PBEsol predicts that N2 O1 Ti2 in Cmc2₁ has a Debye characteristic temperature from elastic data of 415.2 K.
PET-OMAD-S (machine-learned potential) predicts that As2 Ga1 In5 Sb4 in C2 has a Debye characteristic temperature from elastic data of 204.8 K.
PBEsol gives Zr2CuZn in P4/mmm a Debye characteristic temperature from elastic data of 260.9 K.
PBEsol predicts that Sn2PbSi in I-42d has a Debye characteristic temperature from elastic data of 201.0 K.
r2SCAN gives CrVO4-type InPO4 in Cmcm a Debye characteristic temperature from elastic data of 502.1 K.
PBEsol predicts that Mg3 O6 Sc2 in R3m has a Debye characteristic temperature from elastic data of 608.8 K.
LDA gives Cu2 Ti1 in P6/mmm a Debye characteristic temperature from elastic data of 425.3 K.
PBEsol predicts that Cd1 Pb4 Sn1 Te6 in P3̄m1 has a Debye characteristic temperature from elastic data of 171.2 K.
PBEsol predicts that RbLiCdO2 in P3m1 has a Debye characteristic temperature from elastic data of 324.6 K.
PBEsol gives Ir1 Ni1 Rh1 W1 in I4̄m2 a Debye characteristic temperature from elastic data of 418.8 K.
GFN1-xTB (tight binding) gives C4 Si3 Ti1 in P3m1 a Debye characteristic temperature from elastic data of 777.9 K.
r2SCAN predicts that Zr2WIn in P4/mmm has a Debye characteristic temperature from elastic data of 284.3 K.
PBEsol predicts that Lu4 O9 Sr3 in R32 has a Debye characteristic temperature from elastic data of 365.0 K.
PBEsol predicts that Pb1 S4 Sn1 in P2₁/c has a Debye characteristic temperature from elastic data of 133.7 K.
PET-OMat-S (machine-learned potential) predicts that Cs2RbWO3F3 in R3 has a Debye characteristic temperature from elastic data of 205.2 K.
PBEsol predicts that lanthanum ditelluride (LaTe₂) in Pmmn has a Debye characteristic temperature from elastic data of 219.5 K.